At the DFT-r2SCAN level, a near-interface O vacancy with both H and F added, for a-HfO2 on a-In3GaZn2O8 (within non-crystalline In3GaZn2O8, 0.5 Å from interface no. 1) (remark: one site in one model; shallow levels aren't counted) shows a stable charge across the gap of amorphous In3GaZn2O8 of 2 e.
At the DFT-r2SCAN level, Ge on In's site with added H near the interface of amorphous Al2O3 on amorphous In3GaZn2O8 (2.3 Å into the amorphous In3GaZn2O8 from interface 1) (remark: one site in one model; shallow levels aren't counted) shows a stable charge across the gap of amorphous In3GaZn2O8 of 2 e.